DFT results

When Tl2Ag3InTe4 (space group Pmc21) is calculated with r2SCAN+rVV10, the formation enthalpy is -0.2 eV atom⁻¹.

When Mn2CsSbS (space group I4mm) is calculated with r²SCAN, the formation enthalpy is -0.8 eV atom⁻¹.